Computed values

DFT-HSE06 predicts that a pair made of a Ge-for-Al substitution and a H interstitial in corundum (Al2O3) (charge -1, spin 1/2, about C3 symmetry, nucleus: O with 3 Al at 1.80 to 1.90 Å, 2.46 Å from the atom with the most spin, mean of 3 alike) has a net p-electron spin within the atom's projector augmented-wave sphere of 0.047 electrons. DFT-HSE06 gives a pair made of a F-for-O substitution and a Mg-for-Si substitution in alpha-quartz SiO2 (P3221, no. 154) (charge 0, spin 1/2, about C1 symmetry, nucleus: O with 1 Si at 1.57 Å and 1 Mg at 1.82 Å, 2.97 Å from the atom with the most spin) (remark: HSE06, which gave the structure, may spread the hole too far) a net p-electron spin within the atom's projector augmented-wave sphere of 0.029 electrons. DFT-HSE06 gives a pair made of a Mg-for-Hf substitution and a N-for-O substitution in monoclinic HfO2 (P21/c, no. 14) (charge +2, spin 1/2, on the O site with 3 Hf at a mean 2.08 Å, about C1 symmetry, nucleus: N with 2 O at 1.31 to 1.36 Å, 1 Mg at 2.03 Å and 1 Hf at 2.61 Å, part of the defect and with the most spin) a net p-electron spin within the atom's projector augmented-wave sphere of 0.405 electrons. DFT-HSE06 gives a B-for-Si substitution in sinoite (Si2N2O) (charge +1, spin 1, about C1 symmetry, nucleus: N with 1 B at 1.63 Å and 2 Si at 1.82 Å, with the most spin) a net p-electron spin within the atom's projector augmented-wave sphere of 0.531 electrons. DFT-HSE06 gives a Zn vacancy defect in ZnGaInO4 (P2/m, no. 10) (Ga and Zn ordered in rows, charge +1, spin 1/2, about C1 symmetry, nucleus: O with 1 O at 1.32 Å and 1 In at 2.37 Å, part of the defect and with the most spin) (remark: the state is in doubt) a net p-electron spin within the atom's projector augmented-wave sphere of 0.479 electrons. DFT-HSE06 predicts that an As-for-O substitution in ZnO (charge 0, spin 1/2, about Cs symmetry, nucleus: O with 4 Zn at 1.96 to 1.98 Å, 3.32 Å from the atom with the most spin, mean of 2 alike) has a net p-electron spin within the atom's projector augmented-wave sphere of 0.023 electrons. DFT-HSE06 gives a Ge vacancy defect in rutile GeO2 (P42/mnm, no. 136) (charge -3, spin 1/2, about C1 symmetry, nucleus: O with 2 Ge at 1.77 Å, 2.78 Å from the atom with the most spin) a net p-electron spin within the atom's projector augmented-wave sphere of 0.013 electrons. DFT-HSE06 gives Fe on Si's site in β-Si3N4 (P63/m) (charge 0, spin 2, about Cs symmetry, nucleus: N with 2 Si at 1.73 Å and 1 Fe at 1.83 Å, 1.83 Å from the atom with the most spin) (remark: the ground state is unsure) a net p-electron spin within the atom's projector augmented-wave sphere of 0.057 electrons.